{"compound": "PdNb2S6", "space_group": "C2/m", "system": "Cl substituting for S (Cl_S) (site 1 of 3), substituted fraction x = 1/18", "method": "rVV10", "density of electronic states g(E) within roughly 0.4 eV on either side of the Fermi level [states/eV per atom]": 0.205}
{"compound": "SrCo4O8", "space_group": "R-3m", "system": "neutral native Co interstitial (Co_i), 26-atom host supercell", "method": "PBEsol", "remark": "doubtful: the cell isn't fully relaxed", "density of electronic states g(E) within roughly 0.4 eV on either side of the Fermi level [states/eV per atom]": 0.688, "spin polarization ratio near the Fermi energy [%]": 17.10, "total spin magnetic moment of the cell [μ_B]": 1.049, "largest on-site spin moment [μ_B]": 2.142}
{"compound": "CuInAl", "space_group": "Ima2", "system": "Zn substituting for Al (Zn_Al), dopant: Zn, 12.5%", "method": "LDA", "density of electronic states g(E) within roughly 0.4 eV on either side of the Fermi level [states/eV per atom]": 0.356}
{"compound": "Ag2AuSn", "space_group": "Cmcm", "method": "HSE12s", "density of electronic states g(E) within roughly 0.4 eV on either side of the Fermi level [states/eV per atom]": 0.226}